Simulation summary

Formula & Symmetry & Functional & Unit-cell parameter a [Å] & Theoretical density [g/cm3] & Mean nearest-neighbor separation [Å] & Shortest interatomic contact [Å] \\
\hline
NbMnFeAl & F-43m & DFT (PBEsol) & 5.886 & 7.513 & 2.549 & 2.549 \\